First-principles data

r²SCAN predicts that a (411) slab of Zr$_3$Rh in I-42m has a surface energy of 1.8 J/m^2.